At the r2SCAN on HSE06 geometries level, a Zr–Ba defect pair (Zr_Hf–Ba_Hf) in baddeleyite-type HfO2 (charge -1, spin 1/2, about C1 symmetry, nucleus: Hf with 7 O at 2.04 to 2.21 Å, 2.16 Å from the atom with the most spin) (remark: this charge is never the stable one; the isotropic part lacks core polarization) shows a ¹⁷⁷Hf isotropic hyperfine parameter a_iso of -9.67 MHz and a ¹⁷⁷Hf dipolar HFC A_dip (A∥ = A_iso + 2A_dip) of -0.52 MHz.
At the PBEsol on HSE06 geometries level, a vacancy–Ti defect pair (V_O–Ti_Hf) in hafnon (HfSiO4) (charge -1, spin 1/2, about Cs symmetry, nucleus: Hf with 7 O at 2.09 to 2.27 Å, 3.63 Å from the atom with the most spin) (remark: hardly checked against measurements for such a metal; the isotropic part lacks core polarization) shows a ¹⁷⁷Hf isotropic hyperfine parameter a_iso of -2.55 MHz and a ¹⁷⁷Hf dipolar HFC A_dip (A∥ = A_iso + 2A_dip) of -0.16 MHz.
According to PBEsol on HSE06 geometries, a Si–Si defect pair (Si_Hf–Si_Hf) in ordered Hf0.5Zr0.5O2 in Pc, no. 7 (polar orthorhombic phase, Hf and Zr in alternate (001) planes, charge -1, spin 1/2, about C1 symmetry, nucleus: Hf with 7 O at 2.10 to 2.24 Å, 3.68 Å from the atom with the most spin) (remark: hardly checked against measurements for such a metal; this charge is never the stable one; the isotropic part lacks core polarization) has a ¹⁷⁷Hf isotropic hyperfine parameter a_iso of 13.3 MHz and a ¹⁷⁷Hf dipolar HFC A_dip (A∥ = A_iso + 2A_dip) of -0.25 MHz.